Compound; Symmetry; Functional; Result
trigonal Cu2Co7FeTe2; P3m1, no. 156; r2SCAN; compression modulus 57 GPa
monoclinic Al3BeLiSi33C36; Cm, no. 8; DD-r²SCANH; computed energy band gap 3.33 eV
ZnNi12O6(OH)10F4; Cm; r²SCAN+U; percentage area of the main crystallographic form in the equilibrium habit 34 %
orthorhombic Be2Li2O3; Cmc21, no. 36; r2SCAN; "crystal density 2.58 g/cm^3; E_hull (compound itself excluded from the hull) 112 meV/atom; atomisation energy per atom 5.20 eV atom⁻¹"